DFT results

| Crystal | Symmetry | Functional | Density [g/cm³] | Energy above competing phases [meV/atom] | States at Fermi level [per eV per atom] |
|---|---|---|---|---|---|
| tetragonal DyMg₂In₃ | #123 | r²SCAN | 6.50 | 103 | 0.43 |